Calculated properties

Cs + La system (two neutral atoms in free space), lowest electronic state found, spin-unrestricted; scalar-relativistic CCSD(T) (remark: unlike r2SCAN's); number of unpaired electrons (nα − nβ) at r = 3 Å 2
Br + W system (two neutral atoms in free space), lowest electronic state found, spin-unrestricted; scalar-relativistic ωB97M-V (remark: unlike r2SCAN's); number of unpaired electrons (nα − nβ) at r = 1.5 Å 3; number of unpaired electrons (nα − nβ) at r = 1.8 Å 3
B + Y system (two neutral atoms in free space), lowest electronic state found, spin-unrestricted; scalar-relativistic Hartree-Fock (remark: unlike r2SCAN's); number of unpaired electrons (nα − nβ) at r = 1.6 Å 4; number of unpaired electrons (nα − nβ) at r = 1.8 Å 4
He + B system (two neutral atoms in free space), lowest electronic state found, spin-unrestricted; scalar-relativistic r2SCAN; number of unpaired electrons (nα − nβ) at r = 0.25 Å 1; number of unpaired electrons (nα − nβ) at r = 0.3 Å 3; number of unpaired electrons (nα − nβ) at r = 0.35 Å 3; number of unpaired electrons (nα − nβ) at r = 0.4 Å 3; number of unpaired electrons (nα − nβ) at r = 0.45 Å 3; number of unpaired electrons (nα − nβ) at r = 0.5 Å 3
an isolated pair of neutral Nb and Au atoms, lowest electronic state found, spin-unrestricted; scalar-relativistic LDA (remark: unlike r2SCAN's); number of unpaired electrons (nα − nβ) at r = 0.35 Å 0.00
Se + I system (two neutral atoms in free space), lowest electronic state found, spin-unrestricted; scalar-relativistic LDA (remark: unlike r2SCAN's); number of unpaired electrons (nα − nβ) at r = 0.35 Å 1; number of unpaired electrons (nα − nβ) at r = 0.7 Å 1
Rh + La system (two neutral atoms in free space), lowest electronic state found, spin-unrestricted; scalar-relativistic r2SCAN; number of unpaired electrons (nα − nβ) at r = 1.4 Å 0.00; number of unpaired electrons (nα − nβ) at r = 1.5 Å 0.00; number of unpaired electrons (nα − nβ) at r = 2 Å 0.00
Ar + Nb system (two neutral atoms in free space), lowest electronic state found, spin-unrestricted; scalar-relativistic ωB97M-V (remark: unlike r2SCAN's); number of unpaired electrons (nα − nβ) at r = 0.5 Å 1; number of unpaired electrons (nα − nβ) at r = 0.8 Å 1; number of unpaired electrons (nα − nβ) at r = 1.2 Å 3; number of unpaired electrons (nα − nβ) at r = 1.4 Å 3; number of unpaired electrons (nα − nβ) at r = 1.5 Å 3; number of unpaired electrons (nα − nβ) at r = 1.6 Å 3
Ba + Bi system (two neutral atoms in free space), lowest electronic state found, spin-unrestricted; scalar-relativistic r2SCAN (remark: spin-contaminated, so the true ground state's may differ); number of unpaired electrons (nα − nβ) at r = 0.7 Å 1
an isolated pair of neutral Cs atoms, lowest electronic state found, spin-unrestricted; scalar-relativistic r2SCAN; number of unpaired electrons (nα − nβ) at r = 1.4 Å 2; number of unpaired electrons (nα − nβ) at r = 1.5 Å 4; number of unpaired electrons (nα − nβ) at r = 1.6 Å 4; number of unpaired electrons (nα − nβ) at r = 1.8 Å 0.00; number of unpaired electrons (nα − nβ) at r = 2 Å 0.00; number of unpaired electrons (nα − nβ) at r = 2.2 Å 0.00
Be + Na system (two neutral atoms in free space), lowest electronic state found, spin-unrestricted; scalar-relativistic r2SCAN; number of unpaired electrons (nα − nβ) at r = 0.25 Å 3; number of unpaired electrons (nα − nβ) at r = 0.3 Å 3; number of unpaired electrons (nα − nβ) at r = 0.35 Å 3; number of unpaired electrons (nα − nβ) at r = 0.4 Å 1; number of unpaired electrons (nα − nβ) at r = 0.45 Å 1; number of unpaired electrons (nα − nβ) at r = 0.5 Å 1
K + Cu system (two neutral atoms in free space), lowest electronic state found, spin-unrestricted; scalar-relativistic MP2 (remark: unlike r2SCAN's); number of unpaired electrons (nα − nβ) at r = 0.6 Å 0.00
Ar + Cr system (two neutral atoms in free space), lowest electronic state found, spin-unrestricted; scalar-relativistic ωB97M-V (remark: unlike r2SCAN's); number of unpaired electrons (nα − nβ) at r = 0.7 Å 0.00; number of unpaired electrons (nα − nβ) at r = 1.8 Å 4; number of unpaired electrons (nα − nβ) at r = 2 Å 4
an isolated pair of neutral N and Ag atoms, lowest electronic state found, spin-unrestricted; scalar-relativistic r2SCAN; number of unpaired electrons (nα − nβ) at r = 1 Å 2; number of unpaired electrons (nα − nβ) at r = 1.1 Å 2; number of unpaired electrons (nα − nβ) at r = 1.2 Å 2; number of unpaired electrons (nα − nβ) at r = 1.3 Å 2; number of unpaired electrons (nα − nβ) at r = 1.4 Å 2; number of unpaired electrons (nα − nβ) at r = 1.5 Å 2
Br + Ru system (two neutral atoms in free space), lowest electronic state found, spin-unrestricted; scalar-relativistic r2SCAN; number of unpaired electrons (nα − nβ) at r = 0.7 Å 1; number of unpaired electrons (nα − nβ) at r = 0.8 Å 1; number of unpaired electrons (nα − nβ) at r = 0.9 Å 1; number of unpaired electrons (nα − nβ) at r = 1 Å 3; number of unpaired electrons (nα − nβ) at r = 1.1 Å 3; number of unpaired electrons (nα − nβ) at r = 1.2 Å 3
Mg + Zr system (two neutral atoms in free space), lowest electronic state found, spin-unrestricted; scalar-relativistic MP2 (remark: less sure, as one determinant describes the pair poorly; unlike r2SCAN's); number of unpaired electrons (nα − nβ) at r = 2.4 Å 2
Mg + Co system (two neutral atoms in free space), lowest electronic state found, spin-unrestricted; scalar-relativistic r2SCAN (remark: spin-contaminated, so the true ground state's may differ); number of unpaired electrons (nα − nβ) at r = 1.4 Å 1; number of unpaired electrons (nα − nβ) at r = 1.5 Å 1; number of unpaired electrons (nα − nβ) at r = 1.6 Å 1
He + W system (two neutral atoms in free space), lowest electronic state found, spin-unrestricted; scalar-relativistic CCSD(T) (remark: unlike r2SCAN's); number of unpaired electrons (nα − nβ) at r = 0.6 Å 0.00; number of unpaired electrons (nα − nβ) at r = 0.7 Å 0.00; number of unpaired electrons (nα − nβ) at r = 0.8 Å 0.00; number of unpaired electrons (nα − nβ) at r = 0.9 Å 0.00; number of unpaired electrons (nα − nβ) at r = 1.6 Å 4; number of unpaired electrons (nα − nβ) at r = 1.8 Å 4
Rh + W system (two neutral atoms in free space), lowest electronic state found, spin-unrestricted; scalar-relativistic Hartree-Fock (remark: unlike r2SCAN's); number of unpaired electrons (nα − nβ) at r = 0.8 Å 5; number of unpaired electrons (nα − nβ) at r = 0.9 Å 5; number of unpaired electrons (nα − nβ) at r = 1 Å 5; number of unpaired electrons (nα − nβ) at r = 1.1 Å 5; number of unpaired electrons (nα − nβ) at r = 1.8 Å 1
Mn + Mo system (two neutral atoms in free space), lowest electronic state found, spin-unrestricted; scalar-relativistic r2SCAN (remark: spin-contaminated, so the true ground state's may differ); number of unpaired electrons (nα − nβ) at r = 2.2 Å 1
an isolated pair of neutral Sr and In atoms, lowest electronic state found, spin-unrestricted; scalar-relativistic ωB97M-V (remark: unlike r2SCAN's); number of unpaired electrons (nα − nβ) at r = 0.4 Å 1; number of unpaired electrons (nα − nβ) at r = 0.6 Å 3; number of unpaired electrons (nα − nβ) at r = 1.6 Å 1; number of unpaired electrons (nα − nβ) at r = 2.8 Å 1
Mo + Os system (two neutral atoms in free space), lowest electronic state found, spin-unrestricted; scalar-relativistic PBE0 (remark: unlike r2SCAN's); number of unpaired electrons (nα − nβ) at r = 0.6 Å 2; number of unpaired electrons (nα − nβ) at r = 1.2 Å 2
Cl + Zr system (two neutral atoms in free space), lowest electronic state found, spin-unrestricted; scalar-relativistic MP2 (remark: unlike r2SCAN's); number of unpaired electrons (nα − nβ) at r = 0.35 Å 3; number of unpaired electrons (nα − nβ) at r = 1 Å 1; number of unpaired electrons (nα − nβ) at r = 1.3 Å 1
Ru + Lu system (two neutral atoms in free space), lowest electronic state found, spin-unrestricted; scalar-relativistic r2SCAN; number of unpaired electrons (nα − nβ) at r = 0.8 Å 1; number of unpaired electrons (nα − nβ) at r = 0.9 Å 1; number of unpaired electrons (nα − nβ) at r = 1 Å 1; number of unpaired electrons (nα − nβ) at r = 1.1 Å 1; number of unpaired electrons (nα − nβ) at r = 1.2 Å 1; number of unpaired electrons (nα − nβ) at r = 1.3 Å 1
an isolated pair of neutral H and Ba atoms, lowest electronic state found, spin-unrestricted; scalar-relativistic r2SCAN; number of unpaired electrons (nα − nβ) at r = 1.1 Å 1; number of unpaired electrons (nα − nβ) at r = 1.2 Å 1; number of unpaired electrons (nα − nβ) at r = 1.3 Å 1; number of unpaired electrons (nα − nβ) at r = 1.4 Å 1; number of unpaired electrons (nα − nβ) at r = 1.5 Å 1; number of unpaired electrons (nα − nβ) at r = 1.6 Å 1
Be + K system (two neutral atoms in free space), lowest electronic state found, spin-unrestricted; scalar-relativistic Hartree-Fock (remark: unlike r2SCAN's); number of unpaired electrons (nα − nβ) at r = 0.1 Å 5; number of unpaired electrons (nα − nβ) at r = 1.8 Å 3
C + Lu system (two neutral atoms in free space), lowest electronic state found, spin-unrestricted; scalar-relativistic Hartree-Fock (remark: unlike r2SCAN's); number of unpaired electrons (nα − nβ) at r = 0.25 Å 3; number of unpaired electrons (nα − nβ) at r = 1.6 Å 3
an isolated pair of neutral H and Cs atoms, lowest electronic state found, spin-unrestricted; scalar-relativistic PBE0 (remark: unlike r2SCAN's); number of unpaired electrons (nα − nβ) at r = 0.2 Å 0.00; number of unpaired electrons (nα − nβ) at r = 0.3 Å 0.00; number of unpaired electrons (nα − nβ) at r = 0.9 Å 0.00
F + Re system (two neutral atoms in free space), lowest electronic state found, spin-unrestricted; scalar-relativistic MP2 (remark: unlike r2SCAN's); number of unpaired electrons (nα − nβ) at r = 1.4 Å 0.00
Ga + Y system (two neutral atoms in free space), lowest electronic state found, spin-unrestricted; scalar-relativistic Hartree-Fock (remark: unlike r2SCAN's); number of unpaired electrons (nα − nβ) at r = 1 Å 4; number of unpaired electrons (nα − nβ) at r = 1.6 Å 2; number of unpaired electrons (nα − nβ) at r = 1.8 Å 2; number of unpaired electrons (nα − nβ) at r = 2 Å 4
Mg + Ta system (two neutral atoms in free space), lowest electronic state found, spin-unrestricted; scalar-relativistic r2SCAN; number of unpaired electrons (nα − nβ) at r = 0.6 Å 3; number of unpaired electrons (nα − nβ) at r = 0.7 Å 1; number of unpaired electrons (nα − nβ) at r = 0.8 Å 1; number of unpaired electrons (nα − nβ) at r = 0.9 Å 1; number of unpaired electrons (nα − nβ) at r = 1 Å 3; number of unpaired electrons (nα − nβ) at r = 1.1 Å 5
an isolated pair of neutral Si and P atoms, lowest electronic state found, spin-unrestricted; scalar-relativistic r2SCAN; number of unpaired electrons (nα − nβ) at r = 0.45 Å 1; number of unpaired electrons (nα − nβ) at r = 0.5 Å 1; number of unpaired electrons (nα − nβ) at r = 0.6 Å 1; number of unpaired electrons (nα − nβ) at r = 0.7 Å 1; number of unpaired electrons (nα − nβ) at r = 0.8 Å 1; number of unpaired electrons (nα − nβ) at r = 0.9 Å 1